crystal  system  method  ⟨d(Ru–Ru)⟩ for adsorbate–substrate bonds [Å]
hcp Ru(10-10) with one adsorbed Ru atom per cell  cut with its top layer 0.78 Å above the next, 92 Å² surface cell  r2SCAN  2.51